r2SCAN+rVV10 gives monoclinic HfSe₃(001) on cubic ErNiSb(110) a W_sep of 1.23 J/m², a shortest film–substrate distance of 2.34 Å and an interfacial dipole energy of 0.956 eV.
r2SCAN+rVV10 predicts that rhombohedral RbTmS₂(101̄4) on hexagonal AlN(112̄0) has a W_sep of 0.884 J/m², a shortest film–substrate distance of 2.29 Å and an interfacial dipole energy of -1.09 eV.
r2SCAN+rVV10 gives cubic LaTe(100) on tetragonal Cu₂ZnGeSe₄(001) (remark: this method failed a lab check: work of separation) a W_sep of 1.49 J/m².
r2SCAN+rVV10 gives tetragonal MgAs₄(101) on orthorhombic LaAsTe(100) a W_sep of 1.02 J/m², a shortest film–substrate distance of 2.37 Å and an interfacial dipole energy of 2.05 eV.
r2SCAN+rVV10 gives N-ended Ta₂N(112̄1) (ε-Fe2N type) with a NiAl(110) overlayer a W_sep of 2.53 J/m², an effective work of adhesion min(W_sep, 2γ_metal) of 2.53 J/m², a contact angle of 74.5 degrees and an interfacial distance of 1.37 Å.
r2SCAN+rVV10 predicts that cubic GeTe(100) on tetragonal K₂UO₄(001) has a W_sep of 0.329 J/m², a shortest film–substrate distance of 3.40 Å and an interfacial dipole energy of 0.788 eV.
r2SCAN+rVV10 predicts that F-43m SiC(110) on P-3m1 Mg3Sb2(0001) has a W_sep of 1.64 J/m², a shortest film–substrate distance of 2.11 Å and an interfacial dipole energy of 2.35 eV.
r2SCAN+rVV10 gives rhombohedral RbNdS₂(0001) on trigonal MgI₂(0001) a W_sep of 0.150 J/m², a shortest film–substrate distance of 3.87 Å and an interfacial dipole energy of -0.498 eV.